First-principles data

According to r2SCAN + defect scattering theory, an interstitial nitrogen atom paired with a missing aluminum atom in intermetallic Cu2Al3 [P-3m1] (vacancy on the 2d Al site, in a hole beside the vacant site) (remark: not checked against measurements; only metastable, as the same atoms are lower as a pair) has a residual resistivity in the dilute limit (averaged over directions) of 37.5 μΩ cm per at.%, a residual resistivity in the dilute limit (along a) of 33.9 μΩ cm per at.% and a residual resistivity in the dilute limit (along c) of 44.7 μΩ cm per at.%.
At the RPBE + defect scattering theory level, interstitial N next to a vacancy of Al in Al3Zr [I4/mmm] (vacancy on the 4d Al site, in a hole beside the vacant site, D023 structure) (remark: not checked against measurements) shows a residual resistivity in the dilute limit (averaged over directions) of 36.9 μΩ cm per at.%.